| crystal | method | remark | DH_298 (bond dissociation enthalpy) [kJ/mol] |
|---|---|---|---|
| gas-phase reaction Pb(NMe2)4 → Pb(NMe2)3 + NMe2 | CCSD(T)//PBE0-D3(BJ) | not checked against measurements; the program warned about an electronic state | 107.1 |
| gas-phase reaction NiCl2(NHMe2) → NiCl2 + HNMe2 | CCSD(T)//PBE0-D3(BJ) | the program warned about an electronic state | 149.8 |
| gas-phase reaction Ga(OAc) → Ga + OAc | CCSD(T)//PBE0-D3(BJ) | not checked against measurements; the program warned about an electronic state | 458.4 |